{"compound": "Pt8Sn", "space_group": "No. 139", "method": "SOGGA", "theoretical band gap [eV]": 0.00}
{"compound": "cubic monocalcium silicate perovskite", "space_group": "No. 221", "system": "+3% biaxial strain in the (110) plane", "method": "B1WC", "theoretical smallest direct gap [eV]": 5.867, "energy relative to the unstrained cell [meV/atom]": 26.39, "mean in-plane stress, positive in tension [GPa]": 15.23}
{"compound": "ZrTiPdPtSi2", "space_group": "I212121", "method": "HSE", "mean distance from Pd to its 8 nearest neighbours [Å]": 2.579}
{"compound": "Heusler NbNi2Ga", "method": "SevenNet-l3i5 (machine-learned potential)", "volume [Å³/atom]": 13.5}
{"compound": "InAl3P3Bi", "space_group": "No. 156", "system": "at 4.5 GPa", "method": "r²SCAN+D3(BJ)", "density of states within about 0.2 eV of the Fermi level [states/eV per atom]": 0.075}
{"compound": "NbV2C2", "space_group": "No. 166", "method": "GGA-PBEsol", "lowest optical phonon at the zone centre (negative if imaginary) [cm⁻¹]": 171.9}
{"compound": "Sn4SSe7", "space_group": "P3m1", "system": "on the lattice of Pt4SSe7", "method": "rVV10", "lowest optical phonon at the zone centre (negative if imaginary) [cm⁻¹]": 33.72}
{"compound": "Nb8Ag", "space_group": "I4/mmm", "system": "+1% biaxial strain in the (001) plane, other dimensions held", "method": "MVS", "theoretical band gap [eV]": 0.00}
{"compound": "delafossite YCuO2", "space_group": "R-3m", "system": "-1% biaxial strain in the (11-20) plane", "method": "GGA-PBEsol", "remark": "without LO-TO splitting", "highest zone-center phonon frequency [cm-1]": 691}
{"compound": "Hf2PtH2", "space_group": "No. 139", "method": "SevenNet-0 (machine-learned potential)", "formation energy [eV/atom]": -0.71}
{"compound": "Be4SeO3", "space_group": "No. 215", "method": "GGA-PBEsol", "remark": "doubtful", "static dielectric constant": 11.8}
{"compound": "Cs3As2Cl9", "space_group": "No. 164", "method": "MS-PBEl", "theoretical band gap [eV]": 2.91}
{"compound": "TaGa2Al3", "space_group": "No. 115", "method": "r²SCAN", "volume [Å³/atom]": 16.7}
{"compound": "NaSc2BiO6", "space_group": "No. 146", "system": "at 8 GPa", "method": "SevenNet-0 (machine-learned potential)", "remark": "without LO-TO splitting", "highest zone-center phonon frequency [cm-1]": 647}
{"compound": "SrCaCu2Ga2", "space_group": "No. 164", "method": "PET-OMAD-S (machine-learned potential)", "formation energy [eV/atom]": -0.29}
{"compound": "KSnFI2", "space_group": "No. 11", "method": "MS-PBEl", "hole mass (harmonic mean over directions) [m_e]": 1.120}
{"compound": "MgTiZn", "space_group": "No. 129", "method": "N12", "density of states within about 0.2 eV of the Fermi level [states/eV per atom]": 0.731, "shear modulus (Hill average) [GPa]": 47.40, "Young's modulus (Hill average) [GPa]": 116.8, "elastic constant C11 [GPa]": 107.7, "elastic constant C12 [GPa]": 49.77, "elastic constant C13 [GPa]": 57.23}
{"compound": "Nb2Al3", "space_group": "P4/m", "method": "PBEsol+DMFT", "largest lasting moment of a d shell in the paramagnet [μB]": 0.083, "largest instantaneous moment of a d shell [μB]": 1.722, "mass enhancement of the quasiparticles": 1.094}
{"compound": "InAlB2P4", "space_group": "No. 6", "method": "GAM", "volume [Å³/atom]": 17.0}
{"compound": "MoAs2", "space_group": "P63/mmc", "system": "on the lattice of CrAs2", "method": "r²SCAN-L", "density of states within about 0.2 eV of the Fermi level [states/eV per atom]": 0.154}
{"compound": "TaW2Ru", "space_group": "No. 216", "method": "vdW-DF", "density of states within about 0.2 eV of the Fermi level [states/eV per atom]": 0.831}
{"compound": "Cd4HgSe5", "space_group": "No. 160", "system": "at 8 GPa", "method": "GGA-PBEsol", "remark": "without LO-TO splitting", "highest zone-center phonon frequency [cm-1]": 227}
{"compound": "Cs2H4AsP", "space_group": "Imm2", "method": "GGA-PBEsol", "formation energy [eV/atom]": -0.28}
{"compound": "HgCd2TeSe2", "space_group": "No. 8", "method": "HSE03", "volume [Å³/atom]": 31.3}